Simulation summary

m-ZrO₂ (010) slab in vacuum (P21/c, 6 cation layers), adsorbate density 1 HCl/27 Å² on each face / one-shot HSE06 on r2SCAN+rVV10 orbitals and geometries (remark: not checked against measurements) / surface energy per unit area (mean of both faces, relative to the crystal and free HCl at 0 K) 0.70 J m⁻² / ΔE vs. bulk m-phase (P21/c) and free HCl at 0 K 195.3 meV per cation / total-energy change on adsorption per HCl added to the pristine slab (negative if stabilizing) -0.994 eV
bare W(110), reaction SiMe(NMe2)3 → SiMe(NMe2)2* + NMe2* (SiMe(NMe2)3 = tris(dimethylamino)(methyl)silane), 1.13 nm² cell, gas at 10 Pa / transition-state theory on optB88-vdW//r2SCAN+rVV10 (remark: r2SCAN+rVV10 missed its lab check on sticking probabilities) / Arrhenius activation energy of the surface reaction starting from the adsorbed state at 250 °C 0.05 eV / log10 k_fwd (k_fwd in s⁻¹, adsorbed reactant) at 250 °C 11.9 / log10 of the backward rate constant (s⁻¹) at 250 °C -5.6 / log10 of the reaction probability at 250 °C 0.0
dried a-SiO₂ with strained, exposed Si sites and 1.4 free OH/nm², reaction O-H* + Ru(tmm)(CO)3 → O-Ru(CO)3(tmm·H)* (Ru(tmm)(CO)3 = tricarbonyl(trimethylenemethane)ruthenium), surface cell area 1.45 nm², p = 10 Pa / transition-state theory on optB88-vdW//r2SCAN+rVV10 (remark: r2SCAN+rVV10 missed its lab check on sticking probabilities; a lower path may exist; one patch of a glass that a learned potential made; the product can fall back, so it assumes a further step that takes 1 s; the saddle covers only part of the step; the saddle may be that of another motion; the slab has a lower form) / log₁₀ of the net reaction rate per surface site (s⁻¹) at 150 °C, side reactions ignored -2.3 / log₁₀ of the net reaction rate per surface site (s⁻¹) at 250 °C, side reactions ignored -4.5 / log₁₀ of the net reaction rate per surface site (s⁻¹) at 350 °C, side reactions ignored -6.0 / log₁₀ of the net reaction rate per surface site (s⁻¹) at 450 °C, side reactions ignored -7.1
pristine iridium (111) substrate, surface Ir atom (bonded to 9 Ir, and to O and C of the adsorbate; 0.1 Å above the adsorbate-free surface's top heavy atom) beside intact adsorbed CoCp(CO)2, 0.98 nm⁻² coverage / r2SCAN ΔSCF on r2SCAN+rVV10 geometries (remark: its lab check passed, but had no case like this; partly dissociated, with a bond stretched by over 18%; at best metastable, as a reacted form is lower) / iridium 4f7/2 electron binding energy below the Fermi level after calibration against a single experimental peak 60.59 eV / Ir 4f7/2 BE shift from the substrate signal -0.22 eV / Ir 4f7/2 XPS shift due to initial-state effects, measured from the substrate's own peak -0.23 eV / core-hole screening contribution to the Ir 4f7/2 BE shift relative to the substrate signal 0.01 eV